Simulation summary

| Crystal | Symmetry | Case | Method | Remark | Result |
|---|---|---|---|---|---|
| ordered Hf$_{0.5}$Zr$_{0.5}$O$_{2}$ | Pc, no. 7 | H–Al complex (H$_{\mathrm{i}}$–Al$_{\mathrm{Zr}}$), polar orthorhombic phase, Hf and Zr in alternate (001) planes, charge -1, spin 1/2, about C1 symmetry, nucleus: Zr with 7 O at 2.09 to 2.48 Å, with the most spin | PBEsol on HSE06 geometries | not checked against measurements; this charge is never the stable one | quadrupole coupling eQVzz/h of ⁹¹Zr 19.3 MHz |
| monoclinic ZrO2 | P21/c | Ge on Zr's site next to Mg on Zr's site, charge -1, spin 1/2, about C1 symmetry, nucleus: Zr with 7 O at 2.01 to 2.33 Å, 2.16 Å from the atom with the most spin | r2SCAN on HSE06 geometries | this charge is never the stable one | quadrupole coupling eQVzz/h of ⁹¹Zr -38.2 MHz; net spin on the atom (in its Voronoi cell) -0.016 electrons |
| tetragonal ZrSiO$_{4}$ (zirconium orthosilicate) | I4$_{1}$/amd, no. 141 | H–vacancy complex (H$_{\mathrm{i}}$–V$_{\mathrm{O}}$), charge -2, spin 1/2, about C1 symmetry, nucleus: Zr with 1 H at 1.87 Å and 6 O at 2.23 to 2.66 Å, with the most spin | r2SCAN on HSE06 geometries | not checked against measurements | quadrupole coupling eQVzz/h of ⁹¹Zr -22.4 MHz |